Relaxed structures from a DFT study of these cases:
- tetrakis(dimethylamido)zirconium adsorbed on a full inhibitor layer of aniline (bound by aniline + OH* → C6H6N* + H2O; 2.3 per nm²) on hydroxylated monoclinic ZrO2(-111), with 4.5 bridging OH per nm²
- the reaction O-H* + Zr(NMe2)4 → O-Zr(NMe2)3* + HNMe2 (Zr(NMe2)4 = tetrakis(dimethylamido)zirconium) at a full inhibitor layer of aniline (bound by aniline + OH* → C6H6N* + H2O; 2.3 per nm²) on hydroxylated monoclinic ZrO2(-111), with 4.5 bridging OH per nm²
- the reaction [C6H6N]* + Zr(NMe2)4 → NMe2* + [C6H6N]Zr(NMe2)3* (Zr(NMe2)4 = tetrakis(dimethylamido)zirconium) at a full inhibitor layer of aniline (bound by aniline + OH* → C6H6N* + H2O; 2.3 per nm²) on hydroxylated monoclinic ZrO2(-111), with 4.5 bridging OH per nm²
- the reaction Zr(NMe2)4 → Zr(NMe2)3* + NMe2* (Zr(NMe2)4 = tetrakis(dimethylamido)zirconium) at a full inhibitor layer of aniline (bound by aniline + OH* → C6H6N* + H2O; 2.3 per nm²) on hydroxylated monoclinic ZrO2(-111), with 4.5 bridging OH per nm²
- tetrakis(dimethylamido)zirconium adsorbed on a full inhibitor layer of aniline (bound by aniline + OH* → C6H6N* + H2O; 2.3 per nm²), less one molecule per cell, on hydroxylated monoclinic ZrO2(-111), with 4.5 bridging OH per nm²
- the reaction O-H* + Zr(NMe2)4 → O-Zr(NMe2)3* + HNMe2 (Zr(NMe2)4 = tetrakis(dimethylamido)zirconium) at a full inhibitor layer of aniline (bound by aniline + OH* → C6H6N* + H2O; 2.3 per nm²), less one molecule per cell, on hydroxylated monoclinic ZrO2(-111), with 4.5 bridging OH per nm²
- the reaction Zr(NMe2)4 → Zr(NMe2)3* + NMe2* (Zr(NMe2)4 = tetrakis(dimethylamido)zirconium) at a full inhibitor layer of aniline (bound by aniline + OH* → C6H6N* + H2O; 2.3 per nm²), less one molecule per cell, on hydroxylated monoclinic ZrO2(-111), with 4.5 bridging OH per nm²
- the reaction [C6H5N]H* + Zr(NMe2)4 → [C6H5N]Zr(NMe2)3* + HNMe2 (Zr(NMe2)4 = tetrakis(dimethylamido)zirconium) at a full inhibitor layer of aniline (bound by aniline + OH* → C6H6N* + H2O; 2.3 per nm²), less one molecule per cell, on hydroxylated monoclinic ZrO2(-111), with 4.5 bridging OH per nm²

They can include metastable forms and reference structures, such as a clean host or a free molecule. Learned potentials proposed many of the starting structures, and made any amorphous part.

A slab (C20H46N6O76Zr37), relaxed in r2SCAN+rVV10 with the first 45 atoms held:
185
Lattice="11.9703 0 0 -4.9808 11.1149 0 0 0 30" pbc="T T F"
H 0.136 2.003 6.001
H 6.455 5.707 6.001
H 0.808 9.414 6
H 7.439 2.711 6.131
H 1.79 6.416 6.131
H -3.862 10.115 6.135
O -0.314 2.757 6.399
O 6.005 6.461 6.4
O 0.357 10.167 6.4
O 7.946 3.331 6.665
O 2.297 7.037 6.664
O -3.355 10.739 6.665
O 10.665 0.424 7.316
O 5.014 4.129 7.315
O -0.636 7.834 7.316
O 4.149 0.677 7.63
O 8.146 0.699 7.563
Zr 9.684 2.355 7.648
O -1.501 4.382 7.631
O 2.496 4.404 7.561
Zr 4.033 6.059 7.648
O -3.155 8.109 7.562
O 4.819 8.087 7.63
Zr -1.617 9.764 7.648
Zr 3.741 2.632 8.046
Zr -1.91 6.337 8.046
Zr 4.411 10.042 8.046
Zr 6.226 0.108 8.101
Zr 0.575 3.813 8.1
Zr 6.894 7.518 8.101
O 1.751 2.014 8.175
O 8.07 5.719 8.178
O 2.42 9.424 8.178
Zr 0.501 0.4 8.405
Zr 6.821 4.106 8.405
Zr 1.17 7.811 8.405
O 5.89 2.14 8.743
O 0.24 5.845 8.743
O 6.559 9.55 8.743
O -0.659 2.231 9.026
O 5.661 5.936 9.027
O 0.01 9.641 9.027
O 8.57 3.07 9.241
O 2.919 6.775 9.241
O -2.731 10.48 9.241
O 3.799 3.007 9.985
O -1.856 6.712 9.98
O 4.454 10.4 10.014
O 6.682 0.182 10.329
O 1.027 3.877 10.292
O 7.339 7.599 10.317
O 0.254 0.312 10.539
O 6.566 4.007 10.54
O 0.916 7.736 10.544
Zr -0.089 5.729 10.847
Zr 5.569 2.023 10.856
Zr 6.187 9.462 10.894
O 4.245 0.473 11.064
Zr -0.253 2.313 11.119
O -1.388 4.167 11.09
Zr 6.059 6.015 11.124
O 4.916 7.881 11.109
Zr 0.401 9.753 11.176
Zr 8.624 3.52 11.271
Zr 2.955 7.239 11.267
Zr -2.676 10.981 11.272
O 9.741 1.73 11.37
O 4.099 5.435 11.409
O -1.574 9.156 11.42
Zr -2.869 7.561 11.549
Zr 2.775 3.855 11.575
Zr 8.462 0.158 11.652
O 1.8 1.879 11.896
O 8.137 5.543 11.874
O 2.465 9.272 11.917
O 1.644 5.68 12.043
O 7.3 1.968 12.106
O -3.998 9.403 12.099
O 4.552 2.938 12.443
O -1.094 6.675 12.417
O 5.285 10.445 12.523
O -0.252 2.64 13.145
O 6.137 6.44 13.129
O 0.425 10.185 13.198
O 8.925 3.597 13.465
O 3.231 7.299 13.455
O -2.447 11.072 13.509
O 2.46 3.773 13.695
O -3.215 7.388 13.663
O 8.103 0.033 13.772
Zr 7.881 5.421 14.026
Zr 2.128 9.172 14.041
Zr 1.474 1.841 14.153
Zr -3.56 9.395 14.236
O 6.542 3.903 14.321
Zr 7.69 2.054 14.404
Zr 4.553 3.322 14.389
O 0.072 5.167 14.449
Zr 2.039 5.755 14.397
Zr -1.111 6.965 14.376
O 6.374 8.869 14.413
O 0.884 7.584 14.459
Zr 5.056 7.268 14.566
Zr 5.181 10.643 14.629
O 5.712 1.49 14.684
Zr -1.21 3.521 14.671
O -1.572 8.984 14.796
Zr -0.675 11.016 14.82
O 4.156 5.343 14.936
O 0.49 0.079 15.05
O 9.769 1.578 14.972
O 3.929 9.067 15.107
O 3.275 1.813 15.167
O -2.336 5.407 15.162
O 0.358 2.704 15.636
O 6.758 6.45 15.725
O 1.094 10.076 15.731
H 6.54 5.768 16.378
H 7.664 8.065 16.417
O -3.855 8.932 16.417
H 0.908 9.402 16.395
N 7.898 2.731 16.472
N 2.157 5.987 16.543
H -0.481 5.676 16.695
H 8.839 2.565 16.807
H 5.274 2.912 16.751
H 3.129 5.962 16.831
N 5.629 10.377 17.027
N -1.621 10.742 16.976
H 5.776 8.256 17.134
H -1.617 8.627 17.096
Zr -4.106 10.795 17.218
H 8.684 0.147 17.272
H 0.16 2.236 17.311
H 2.241 2.977 17.307
C 7.229 3.54 17.35
H 3.762 1.66 17.407
C 5.822 3.629 17.354
H 4.154 8.907 17.423
H 10.043 1.255 17.46
C -0.041 6.158 17.56
C 1.356 6.35 17.593
C 5.223 9.082 17.587
C -1.249 9.485 17.643
C 9.711 0.236 17.657
H 5.104 0.567 17.759
C 4.009 0.677 17.784
H -0.159 9.393 17.768
N 0.638 1.919 18.18
H 4.062 4.511 18.197
C 5.147 4.483 18.218
C 1.735 2.914 18.267
C 7.913 4.332 18.3
H 8.998 4.283 18.325
H 1.321 3.9 18.498
H -1.913 6.319 18.573
C -0.841 6.475 18.649
H 9.652 0.083 18.744
H 7.552 8.02 18.655
H 5.409 9.046 18.668
H -1.649 9.443 18.66
H 3.719 0.616 18.842
C 1.895 6.889 18.784
H 2.968 7.056 18.838
H 2.437 2.628 19.051
C 5.845 5.277 19.122
N -3.956 10.024 19.136
H -0.871 3.007 19.213
C 7.237 5.175 19.164
C -0.243 2.121 19.352
H 11.1 1.254 19.535
C 7.867 8.628 19.5
H 5.318 5.94 19.797
C -0.289 6.995 19.814
H 7.801 5.765 19.878
C 1.089 7.199 19.866
H -3.148 8.223 19.866
H 1.784 0.663 20.039
H 0.372 2.289 20.234
H 7.13 8.495 20.307
C -3.452 10.75 20.288
H -0.915 7.244 20.663
H -2.541 10.272 20.679
H 1.541 7.609 20.762
H -4.184 10.769 21.109

A slab (C18H39N5O76Zr37), relaxed in r2SCAN+rVV10 with the first 45 atoms held:
175
Lattice="11.9703 0 0 -4.9808 11.1149 0 0 0 30" pbc="T T F"
H 0.136 2.003 6.001
H 6.455 5.707 6.001
H 0.808 9.414 6
H 7.439 2.711 6.131
H 1.79 6.416 6.131
H -3.862 10.115 6.135
O -0.314 2.757 6.399
O 6.005 6.461 6.4
O 0.357 10.167 6.4
O 7.946 3.331 6.665
O 2.297 7.037 6.664
O -3.355 10.739 6.665
O 10.665 0.424 7.316
O 5.014 4.129 7.315
O -0.636 7.834 7.316
O 4.149 0.677 7.63
O 8.146 0.699 7.563
Zr 9.684 2.355 7.648
O -1.501 4.382 7.631
O 2.496 4.404 7.561
Zr 4.033 6.059 7.648
O -3.155 8.109 7.562
O 4.819 8.087 7.63
Zr -1.617 9.764 7.648
Zr 3.741 2.632 8.046
Zr -1.91 6.337 8.046
Zr 4.411 10.042 8.046
Zr 6.226 0.108 8.101
Zr 0.575 3.813 8.1
Zr 6.894 7.518 8.101
O 1.751 2.014 8.175
O 8.07 5.719 8.178
O 2.42 9.424 8.178
Zr 0.501 0.4 8.405
Zr 6.821 4.106 8.405
Zr 1.17 7.811 8.405
O 5.89 2.14 8.743
O 0.24 5.845 8.743
O 6.559 9.55 8.743
O -0.659 2.231 9.026
O 5.661 5.936 9.027
O 0.01 9.641 9.027
O 8.57 3.07 9.241
O 2.919 6.775 9.241
O -2.731 10.48 9.241
O 3.806 3.018 9.975
O -1.854 6.723 9.986
O 4.454 10.417 10.004
O 6.683 0.181 10.33
O 1.025 3.889 10.289
O 7.348 7.592 10.315
O 0.246 0.309 10.539
O 6.571 4.012 10.54
O 0.916 7.745 10.543
Zr 5.571 2.024 10.852
Zr -0.095 5.741 10.854
Zr 6.195 9.456 10.888
O -1.397 4.168 11.049
O 4.245 0.468 11.059
Zr -0.269 2.324 11.109
Zr 6.065 6.024 11.126
O 4.912 7.881 11.07
Zr 0.404 9.755 11.19
Zr 8.625 3.53 11.276
Zr 2.954 7.261 11.272
Zr -2.675 10.947 11.257
O 9.752 1.731 11.405
O 4.101 5.451 11.415
O -1.562 9.141 11.425
Zr 2.782 3.895 11.543
Zr 8.454 0.15 11.641
Zr -2.87 7.554 11.572
O 1.798 1.87 11.843
O 8.141 5.547 11.887
O 2.457 9.281 11.932
O 1.64 5.702 12.039
O 7.309 1.974 12.103
O -3.998 9.391 12.095
O 4.548 2.942 12.412
O -1.097 6.641 12.459
O 5.243 10.384 12.499
O -0.208 2.765 13.146
O 6.147 6.496 13.116
O 0.436 10.203 13.218
O 8.992 3.614 13.473
O 3.246 7.322 13.459
O -2.386 11.051 13.487
O 2.463 3.798 13.642
O -3.201 7.409 13.69
O 8.106 0.043 13.774
Zr 1.544 1.823 13.971
Zr 7.893 5.443 14.049
Zr 2.134 9.179 14.08
O 6.56 3.906 14.214
Zr 4.573 3.354 14.349
Zr -3.563 9.406 14.293
Zr 7.703 2.076 14.393
Zr 2.05 5.757 14.403
Zr -1.103 6.976 14.428
O 0.882 7.573 14.407
O 6.386 8.857 14.519
O 0.325 0.152 14.556
O 0.111 5.11 14.601
Zr 5.062 7.272 14.584
Zr 5.177 10.667 14.576
O 5.741 1.511 14.719
Zr -1.206 3.491 14.703
Zr -0.665 11.057 14.825
O 4.146 5.335 14.922
O -1.575 8.989 14.895
O 9.773 1.602 14.958
O 3.299 1.84 15.014
O -2.314 5.398 15.166
O 3.934 9.078 15.151
O 0.448 2.376 15.749
O 6.727 6.389 15.683
O 1.043 10.053 15.777
N 7.937 2.864 16.415
H 6.526 5.734 16.367
O -3.857 9.534 16.438
N 2.177 6.095 16.531
H 0.858 9.405 16.469
H 7.351 8.963 16.581
H 5.32 2.997 16.718
H -0.47 5.823 16.673
Zr 0.755 0.537 16.782
H 8.859 2.672 16.782
N 3.119 0.062 16.938
H 3.134 6.044 16.861
N 5.707 10.728 16.997
H 5.829 8.586 17.093
H -1.736 9.084 17.226
H 3.301 2.161 17.292
C 5.855 3.729 17.312
C 7.261 3.675 17.295
H 8.805 0.507 17.474
H 10.193 1.611 17.489
C -0.046 6.431 17.462
C 1.356 6.583 17.518
H 4.77 1.223 17.645
C 5.433 9.442 17.648
C 9.87 0.596 17.724
C 3.67 1.213 17.683
H 4.352 9.275 17.716
C -1.537 10.003 17.762
H 0.697 3.4 18.101
H -0.477 10.022 18.056
H 4.078 4.543 18.187
C 7.939 4.502 18.219
H 9.025 4.487 18.229
C 5.163 4.563 18.184
H -1.939 6.738 18.403
C -0.867 6.887 18.487
N 0.726 1.378 18.647
H 3.39 1.157 18.742
C 1.878 7.237 18.656
H 2.954 7.37 18.729
H 5.847 9.4 18.664
H -2.108 9.987 18.702
H 9.978 0.468 18.808
C 0.648 2.779 18.998
C 7.248 5.339 19.077
C 5.853 5.39 19.064
H -0.286 3.013 19.533
H -4.216 10.577 19.52
C -0.331 7.521 19.6
H 1.478 3.072 19.659
H 5.317 6.039 19.745
C 1.051 7.689 19.671
C 0.72 0.518 19.811
H 7.804 5.965 19.767
H -0.187 0.656 20.419
H -0.972 7.882 20.395
H 1.584 0.711 20.464
H 1.49 8.182 20.531

A slab (C12H22N2O76Zr36), relaxed in r2SCAN+rVV10 with the first 45 atoms held:
148
Lattice="11.9703 0 0 -4.9808 11.1149 0 0 0 27.5" pbc="T T F"
H 0.136 2.003 6.001
H 6.455 5.707 6.001
H 0.808 9.414 6
H 7.439 2.711 6.131
H 1.79 6.416 6.131
H -3.862 10.115 6.135
O -0.314 2.757 6.399
O 6.005 6.461 6.4
O 0.357 10.167 6.4
O 7.946 3.331 6.665
O 2.297 7.037 6.664
O -3.355 10.739 6.665
O 10.665 0.424 7.316
O 5.014 4.129 7.315
O -0.636 7.834 7.316
O 4.149 0.677 7.63
O 8.146 0.699 7.563
Zr 9.684 2.355 7.648
O -1.501 4.382 7.631
O 2.496 4.404 7.561
Zr 4.033 6.059 7.648
O -3.155 8.109 7.562
O 4.819 8.087 7.63
Zr -1.617 9.764 7.647
Zr 3.741 2.632 8.046
Zr -1.91 6.337 8.046
Zr 4.411 10.042 8.046
Zr 6.226 0.108 8.101
Zr 0.575 3.813 8.1
Zr 6.894 7.518 8.101
O 1.751 2.014 8.175
O 8.07 5.719 8.178
O 2.42 9.424 8.178
Zr 0.501 0.4 8.405
Zr 6.821 4.106 8.405
Zr 1.17 7.811 8.405
O 5.89 2.14 8.743
O 0.24 5.845 8.743
O 6.559 9.55 8.743
O -0.659 2.231 9.026
O 5.661 5.936 9.027
O 0.01 9.641 9.027
O 8.57 3.07 9.241
O 2.919 6.775 9.241
O -2.731 10.48 9.241
O 3.799 3.036 9.982
O -1.862 6.715 9.99
O 4.471 10.424 9.998
O 6.681 0.177 10.315
O 1.024 3.89 10.298
O 7.357 7.605 10.322
O 0.248 0.31 10.543
O 6.565 4.023 10.538
O 0.916 7.734 10.546
Zr 5.551 2.036 10.863
Zr -0.098 5.736 10.852
Zr 6.223 9.44 10.86
O 4.246 0.47 11.027
O 4.914 7.883 11.03
Zr -0.262 2.327 11.12
O -1.405 4.163 11.058
Zr 6.057 6.034 11.133
Zr 0.398 9.746 11.171
Zr 8.613 3.53 11.272
Zr 2.961 7.259 11.275
Zr -2.675 10.964 11.252
O 9.752 1.721 11.424
O 4.113 5.454 11.443
O -1.565 9.143 11.41
Zr 8.422 0.161 11.595
Zr 2.785 3.882 11.578
Zr -2.866 7.565 11.604
O 1.803 1.885 11.869
O 8.112 5.55 11.902
O 2.466 9.281 11.912
O 7.296 1.979 12.07
O 1.656 5.695 12.056
O -3.998 9.407 12.133
O 4.537 2.942 12.446
O -1.118 6.615 12.443
O 5.236 10.328 12.479
O -0.187 2.78 13.133
O 6.154 6.602 13.137
O 0.455 10.223 13.181
O -2.344 11.095 13.397
O 8.94 3.591 13.471
O 3.303 7.355 13.466
O 8.134 0.065 13.717
O 2.475 3.78 13.705
O -3.212 7.432 13.716
Zr 1.56 1.787 14.018
Zr 7.869 5.461 14.05
Zr 2.172 9.188 14.06
O 6.544 3.905 14.259
O 0.912 7.579 14.281
Zr -3.528 9.509 14.33
O 0.261 0.219 14.393
Zr 7.671 2.045 14.407
Zr 4.558 3.331 14.422
Zr 2.076 5.782 14.385
Zr -1.084 6.967 14.413
Zr 5.237 10.712 14.428
O 5.716 1.471 14.598
Zr -1.246 3.558 14.625
O 0.117 5.125 14.563
Zr 5.096 7.3 14.647
O -1.483 8.942 14.71
O 6.495 8.948 14.786
Zr -0.682 10.975 14.753
O 4.146 5.377 14.943
O 9.788 1.604 15.031
O 3.299 1.788 15.139
O 3.996 9.136 15.142
O -2.34 5.378 15.159
O 0.37 2.623 15.744
O 6.741 6.352 15.695
O 1.048 10.066 15.715
O -2.576 10.538 16.043
H 0.013 1.844 16.185
H 6.631 5.755 16.45
H 2.006 0.194 16.462
N 7.732 2.608 16.508
N 2.127 6.28 16.501
H 1.02 9.542 16.529
H 5.119 2.241 16.689
H -0.484 5.902 16.662
H 8.668 2.635 16.896
H 3.056 6.278 16.908
C 5.466 3.136 17.191
C -0.146 6.804 17.16
C 6.862 3.357 17.26
C 1.248 7.023 17.251
H -2.12 7.418 17.716
H 3.5 3.733 17.793
C -1.058 7.618 17.822
C 4.563 3.938 17.88
C 7.295 4.398 18.112
C 1.67 8.06 18.11
H 8.359 4.594 18.2
H 2.734 8.253 18.214
C -0.622 8.67 18.618
C 5.009 4.991 18.671
C 6.384 5.19 18.799
C 0.75 8.86 18.777
H -1.331 9.32 19.113
H 4.307 5.617 19.209
H 6.756 5.99 19.43
H 1.112 9.662 19.41

A slab (C20H46N6O76Zr37), relaxed in r2SCAN+rVV10 with the first 45 atoms held:
185
Lattice="11.9703 0 0 -4.9808 11.1149 0 0 0 30" pbc="T T F"
H 0.136 2.003 6.001
H 6.455 5.707 6.001
H 0.808 9.414 6
H 7.439 2.711 6.131
H 1.79 6.416 6.131
H -3.862 10.115 6.135
O -0.314 2.757 6.399
O 6.005 6.461 6.4
O 0.357 10.167 6.4
O 7.946 3.331 6.665
O 2.297 7.037 6.664
O -3.355 10.739 6.665
O 10.665 0.424 7.316
O 5.014 4.129 7.315
O -0.636 7.834 7.316
O 4.149 0.677 7.63
O 8.146 0.699 7.563
Zr 9.684 2.355 7.648
O -1.501 4.382 7.631
O 2.496 4.404 7.561
Zr 4.033 6.059 7.648
O -3.155 8.109 7.562
O 4.819 8.087 7.63
Zr -1.617 9.764 7.648
Zr 3.741 2.632 8.046
Zr -1.91 6.337 8.046
Zr 4.411 10.042 8.046
Zr 6.226 0.108 8.101
Zr 0.575 3.813 8.1
Zr 6.894 7.518 8.101
O 1.751 2.014 8.175
O 8.07 5.719 8.178
O 2.42 9.424 8.178
Zr 0.501 0.4 8.405
Zr 6.821 4.106 8.405
Zr 1.17 7.811 8.405
O 5.89 2.14 8.743
O 0.24 5.845 8.743
O 6.559 9.55 8.743
O -0.659 2.231 9.026
O 5.661 5.936 9.027
O 0.01 9.641 9.027
O 8.57 3.07 9.241
O 2.919 6.775 9.241
O -2.731 10.48 9.241
O 3.804 3.032 9.984
O -1.857 6.739 9.986
O 4.47 10.446 9.991
O 6.687 0.188 10.313
O 1.029 3.882 10.297
O 7.353 7.606 10.315
O 0.248 0.318 10.543
O 6.571 4.023 10.54
O 0.913 7.732 10.539
Zr 5.562 2.029 10.853
Zr -0.103 5.74 10.854
Zr 6.208 9.45 10.882
O 4.241 0.474 11.009
O -1.405 4.17 11.033
O 4.905 7.87 11.003
Zr -0.258 2.325 11.135
Zr 6.058 6.036 11.121
Zr 0.401 9.75 11.133
Zr 8.621 3.548 11.269
Zr 2.965 7.247 11.262
Zr -2.685 10.969 11.268
O 4.115 5.434 11.448
O -1.548 9.158 11.441
O 9.762 1.735 11.451
Zr 8.447 0.157 11.612
Zr 2.773 3.864 11.579
Zr -2.874 7.587 11.595
O 1.801 1.876 11.897
O 8.125 5.578 11.89
O 2.456 9.279 11.889
O 7.305 1.991 12.086
O 1.648 5.683 12.052
O -3.993 9.412 12.107
O -1.12 6.634 12.447
O 4.537 2.902 12.45
O 5.176 10.274 12.477
O -0.157 2.869 13.137
O 6.185 6.636 13.108
O 0.487 10.314 13.141
O 3.296 7.319 13.425
O 8.96 3.663 13.45
O -2.318 11.092 13.452
O 8.117 0.078 13.744
O 2.495 3.782 13.71
O -3.174 7.494 13.727
Zr 7.892 5.501 14.043
Zr 2.21 9.182 14.017
O 0.195 0.224 14.13
Zr 1.534 1.779 14.08
O 6.545 3.949 14.224
O 0.905 7.621 14.252
Zr 7.709 2.109 14.366
Zr 4.566 3.338 14.39
Zr 2.074 5.79 14.359
Zr -1.085 7.033 14.409
Zr -3.566 9.551 14.377
Zr 5.223 10.748 14.5
Zr -1.223 3.595 14.631
O 0.121 5.204 14.582
Zr 5.103 7.306 14.606
O 5.762 1.528 14.706
Zr -0.59 10.999 14.671
O 6.498 8.939 14.786
O 9.778 1.656 14.918
O 4.162 5.373 14.949
O -1.49 9.035 14.905
O 3.98 9.088 15.044
O -2.316 5.438 15.145
O 3.326 1.776 15.183
O 0.388 2.643 15.689
O 6.733 6.371 15.692
O 1.074 10.006 15.701
O -3.137 10.629 16.179
H 6.48 5.667 16.311
H 0.833 9.306 16.323
N 7.958 2.828 16.429
H -0.444 5.977 16.549
N 2.177 6.333 16.474
H 0.66 2.446 16.648
H 8.903 2.621 16.729
H 5.343 3.206 16.797
H 3.117 6.303 16.856
H 6.517 10.493 17.015
N 5.5 10.567 16.96
H 5.284 0.89 17.101
C -0.09 6.743 17.229
H 5.438 8.471 17.211
H 3.106 2.9 17.334
C 7.37 3.666 17.339
H 10.555 1.507 17.364
C 5.976 3.862 17.39
C 1.307 6.914 17.358
H 3.881 9.318 17.408
C 4.95 9.365 17.604
C 10.061 0.616 17.746
H 8.98 0.736 17.655
H 1.941 4.187 17.652
H -2.049 7.182 17.947
Zr 2.082 0.258 17.961
C 2.348 3.244 18.041
H 7.967 8.435 17.988
C -0.989 7.368 18.085
C 5.309 0.666 18.17
N 1.297 2.238 18.197
H 9.221 4.269 18.264
C 8.142 4.394 18.275
C 5.397 4.762 18.278
H 4.321 4.887 18.277
H 0.956 10.888 18.303
C 1.743 7.69 18.455
H 2.809 7.794 18.628
N 3.985 0.49 18.719
H 5.821 1.512 18.651
H -0.223 3.625 18.699
H 5.124 9.398 18.685
H 10.312 0.48 18.803
H 2.844 3.448 19.001
C 7.841 8.715 19.038
C 0.308 2.758 19.126
C -0.537 8.183 19.115
C 7.559 5.268 19.173
C 6.179 5.479 19.173
N -3.971 10.144 19.228
C 0.84 8.309 19.304
H -0.433 2.008 19.395
H 6.85 8.37 19.354
H -3.397 8.147 19.63
H -1.231 8.689 19.774
H 8.19 5.802 19.874
H 5.724 6.17 19.872
H 0.78 3.113 20.055
H 1.218 8.903 20.129
C 4.042 0.497 20.168
H 4.487 1.433 20.54
H 3.046 0.409 20.613
C -4.32 10.527 20.581
H -0.335 10.782 20.565
H 0.799 0.484 20.741
H 6.595 10.301 20.799
H -3.714 9.993 21.331

A slab (C20H46N6O76Zr37), relaxed in r2SCAN+rVV10 with the first 45 atoms held:
185
Lattice="11.9703 0 0 -4.9808 11.1149 0 0 0 30" pbc="T T F"
H 0.136 2.003 6.001
H 6.455 5.707 6.001
H 0.808 9.414 6
H 7.439 2.711 6.131
H 1.79 6.416 6.131
H -3.862 10.115 6.135
O -0.314 2.757 6.399
O 6.005 6.461 6.4
O 0.357 10.167 6.4
O 7.946 3.331 6.665
O 2.297 7.037 6.664
O -3.355 10.739 6.665
O 10.665 0.424 7.316
O 5.014 4.129 7.315
O -0.636 7.834 7.316
O 4.149 0.677 7.63
O 8.146 0.699 7.563
Zr 9.684 2.355 7.648
O -1.501 4.382 7.631
O 2.496 4.404 7.561
Zr 4.033 6.059 7.648
O -3.155 8.109 7.562
O 4.819 8.087 7.63
Zr -1.617 9.764 7.648
Zr 3.741 2.632 8.046
Zr -1.91 6.337 8.046
Zr 4.411 10.042 8.046
Zr 6.226 0.108 8.101
Zr 0.575 3.813 8.1
Zr 6.894 7.518 8.101
O 1.751 2.014 8.175
O 8.07 5.719 8.178
O 2.42 9.424 8.178
Zr 0.501 0.4 8.405
Zr 6.821 4.106 8.405
Zr 1.17 7.811 8.405
O 5.89 2.14 8.743
O 0.24 5.845 8.743
O 6.559 9.55 8.743
O -0.659 2.231 9.026
O 5.661 5.936 9.027
O 0.01 9.641 9.027
O 8.57 3.07 9.241
O 2.919 6.775 9.241
O -2.731 10.48 9.241
O 3.794 3.029 9.982
O -1.872 6.684 9.99
O 4.472 10.422 9.99
O 6.675 0.18 10.312
O 1.014 3.891 10.307
O 7.363 7.581 10.325
O 6.573 4.024 10.532
O 0.913 7.729 10.54
O 0.249 0.318 10.55
Zr -0.092 5.729 10.841
Zr 5.55 2.039 10.863
Zr 6.227 9.442 10.856
O 4.243 0.477 11.039
O 4.927 7.877 11.035
O -1.398 4.153 11.121
Zr 6.057 6.02 11.129
Zr -0.269 2.339 11.187
Zr 0.39 9.743 11.162
Zr -2.681 10.966 11.249
Zr 8.62 3.497 11.286
Zr 2.967 7.256 11.257
O 9.75 1.711 11.412
O 4.106 5.461 11.405
O -1.579 9.134 11.379
Zr 8.419 0.166 11.578
Zr 2.785 3.894 11.575
Zr -2.868 7.564 11.593
O 1.794 1.901 11.873
O 8.129 5.492 11.945
O 2.482 9.281 11.877
O 7.297 1.99 12.064
O 1.65 5.699 12.056
O -3.999 9.402 12.117
O 4.567 3.016 12.431
O -1.103 6.631 12.418
O 5.231 10.319 12.456
O 6.15 6.528 13.143
O 0.43 10.153 13.158
O -0.274 2.683 13.254
O 3.326 7.324 13.439
O -2.323 11.068 13.381
O 8.158 0.072 13.686
O 8.956 3.482 13.654
O 2.473 3.803 13.69
O -3.217 7.443 13.693
Zr 1.527 1.77 14
Zr 2.178 9.178 13.992
Zr 7.864 5.421 14.055
O 0.939 7.586 14.238
O 0.265 0.165 14.327
Zr -3.509 9.492 14.316
O 5.649 1.445 14.399
Zr 4.542 3.299 14.415
Zr 2.094 5.794 14.384
Zr -1.072 6.977 14.362
Zr 5.268 10.662 14.414
Zr 7.624 1.953 14.504
O 6.582 3.862 14.505
Zr 5.089 7.283 14.64
O 0.119 5.179 14.692
O -1.451 8.931 14.743
O 6.503 8.906 14.781
Zr -0.687 10.985 14.764
Zr -1.239 3.627 14.891
O 4.167 5.355 14.96
O 3.284 1.8 15.105
O -2.329 5.46 15.068
O 4.001 9.125 15.084
O 9.7 1.368 15.399
O 1.188 10.13 15.649
O 0.538 2.624 15.697
O 6.701 6.335 15.739
O -2.571 10.54 16.006
H 1.682 10.901 16.016
H 6.341 5.57 16.203
H 0.181 8.027 16.306
H 2.011 0.197 16.421
H 1.056 3.008 16.41
N 2.233 6.309 16.497
N 7.26 1.619 16.61
H -0.065 0.554 16.694
H 8.183 4.376 16.894
H 3.028 5.813 16.885
H 3.078 9.849 17.023
C 6.019 1.892 17.134
H 6.272 4.01 17.061
N 10.113 3.557 17.173
H 5.424 9.225 17.21
C 5.566 3.227 17.294
C 0.28 7.55 17.27
H -0.065 4.711 17.404
H 9.387 5.562 17.389
C 9.056 4.529 17.527
C 1.393 6.721 17.511
C 5.097 0.901 17.584
Zr 9.245 1.469 17.615
H 0.392 10.969 17.558
C 0.112 0.311 17.745
H -4.623 10.353 17.819
C 4.36 3.546 17.905
C -0.652 3.954 17.936
N 3.606 10.123 17.851
H 1.028 0.86 18.039
H 4.258 8.104 17.955
H -1.435 8.555 18.044
C 4.676 9.12 17.993
H 4.121 4.591 18.065
C 3.892 1.233 18.193
H -0.022 3.089 18.153
C -0.597 7.906 18.287
C 3.497 2.554 18.356
H 3.264 0.426 18.556
N 10.96 0.68 18.566
H 8.737 4.398 18.566
C 1.602 6.319 18.848
H 2.566 2.807 18.85
H -0.928 4.408 18.891
H 1.859 10.678 18.901
H 5.166 9.255 18.954
C 2.7 10 19.011
H 2.461 5.698 19.083
H 2.321 8.978 19.115
H 6.439 1.572 19.483
N 8.499 2.06 19.486
C -0.396 7.463 19.589
C 11.225 0.288 19.931
C 0.724 6.679 19.858
H 3.245 10.28 19.912
H 6.612 10.366 19.993
C 7.177 2.098 20.079
H 10.426 2.725 20.06
H 6.821 3.132 20.212
H 0.04 0.914 20.391
C 9.397 2.738 20.41
H -1.083 7.735 20.381
H 10.33 0.367 20.546
H 9.101 3.789 20.561
H 0.916 6.339 20.87
H 7.192 1.637 21.08
H 9.371 2.264 21.403
